Sc5GeO5 in C2/m
functional: DFT (r2SCAN)
volumetric mass density: 3.94 g/cc